{"formula": "hydrogenated amorphous silicon carbonitride (SiCN:H) with 39% H (modelled as Si36N22C28H54)", "case": "one Kr atom, at one cell's bottleneck, centred 1.09 Å from the nearest atom of the undisturbed glass, closest contact Kr to H 2.51 Å, at the transition state", "xc": "r2SCAN+rVV10", "remark": "the glass is a bond-switching model", "Bader charge of Kr [e]": 0.00, "largest displacement of an atom of the glass [Å]": 1.75, "strain energy of the glass [eV]": 0.57}
{"formula": "amorphous SiO2 of low density", "case": "one Kr atom, at one cell's bottleneck, in a ring of 10 Si and 10 O atoms, centred 2.87 Å from the nearest atom of the undisturbed glass, closest contact Kr to O 3.01 Å, at the transition state", "xc": "r2SCAN+rVV10", "remark": "the glass is a bond-switching model", "Bader charge of Kr [e]": 0.01, "largest displacement of an atom of the glass [Å]": 0.15, "strain energy of the glass [eV]": 0.06}
{"formula": "amorphous Si3N4", "case": "one Kr atom, at one cell's lowest site, centred 2.64 Å from the nearest atom of the undisturbed glass, closest contact Kr to N 2.82 Å, at rest", "xc": "r2SCAN+rVV10", "remark": "a learned potential made the glass", "Bader charge of Kr [e]": -0.02, "largest displacement of an atom of the glass [Å]": 0.24, "strain energy of the glass [eV]": 0.28}